{"compound": "HgO", "space_group": "P3221", "method": "SevenNet-l3i5 (machine-learned potential)", "remark": "doubtful: it includes the strain energy of another functional's geometry", "enthalpy of formation [eV atom⁻¹]": -0.26, "observed": "formation enthalpy -21.4 kcal/mol (hexagonal, 298 K)"}
{"compound": "A15 Zr3Sn", "method": "GGA-PBEsol", "enthalpy of formation [eV atom⁻¹]": -0.43}